DFT results

Ni₆GaGe [Fm3̄m]
functional: DFT-r2SCAN
volume: 11.1 Å³/atom

BaRh₃BAs [Cmcm]
functional: DFT-r2SCAN
volume: 17.8 Å³/atom

alpha-thallium tellurite [Pban]
functional: r2SCAN+rVV10
hole mass (along b): 1.4 m_e
hole mass (along a): 1.4 m_e
hole mass (along c): 1.6 m_e

KLi₂BO₃ [Pnma]
functional: DFT-r2SCAN
mean electron mass: 0.59 m_e

Hg₃ZrS₂F₆ [P3̄m1]
functional: DFT-r2SCAN
electron mass (in the ab plane): 0.79 m_e
electron mass (along c): 0.74 m_e

C₁₄H₁₂Br₂S₃ [P2₁2₁2]
functional: r2SCAN+rVV10
electrons per atom (filled shells, C 2p): 3.1
electrons per atom (filled shells, H 1s): 0.7
band centre from the valence band top (filled shells, H 1s): -5.68 eV
electrons per atom (filled shells, S 3p): 4.1
band centre from the valence band top (filled shells, S 3p): -2.86 eV
electrons per atom (filled shells, Br 4p): 5.1

Pd₅Sb₂Se₂ [C2/m]
functional: DFT-r2SCAN
states at the Fermi level per eV per atom of its element (Pd 4d): 0.31
states at the Fermi level per eV per atom of its element (Sb 5s): 0.079
states at the Fermi level per eV per atom of its element (Sb 5p): 0.46
states at the Fermi level per eV per atom of its element (Se 4p): 0.43

Am₃Bi [P6₃/mmc]
functional: r2SCAN+rVV10
magnetisation: 2.15 T
spin polarisation at Fermi level: 72 %

Sc₂SnSe₄ [Cmcm]
functional: DFT-r2SCAN
field gradient Vzz (Sc): -1.22 ×10²¹ V/m²
field gradient's asymmetry (Sc): 0.43
quadrupole coupling size (Sc): 6.51 MHz
highest NQR line (Sc): 1.37 MHz
field gradient Vzz (Sn): 21.3 ×10²¹ V/m²
field gradient's asymmetry (Sn): 0.19

TlMnPuS₃ [P2₁/m]
functional: r2SCAN+rVV10
hole mass (along b): 0.59 m_e

ordered Hf₀.₃Zr₀.₇ [Immm]
functional: DFT-r2SCAN
states at the Fermi level: 1.07 per eV per atom

Ti₅Si₂Bi [I4/mcm]
functional: DFT-r2SCAN
energy of formation: -0.60 eV/atom

RaAg₂GeS₄ [I4̄2m]
functional: DFT-r2SCAN
calculated least direct gap: 1.71 eV
calculated band gap with spin-orbit coupling: 1.09 eV

Rb₂Ce₂MnSe₆ [C2/m]
functional: r2SCAN+rVV10
nearest neighbours (Mn–Se): 2.75 Å
nearest neighbours (Ce–Se): 2.85 Å
nearest neighbours (Rb–Se): 3.42 Å

SmAm₄Se₅ [R3̄m]
functional: r2SCAN+rVV10
bulk modulus: 61 GPa

Rh₃Se₂ [C2/c]
functional: DFT-r2SCAN
energy of formation: -0.24 eV/atom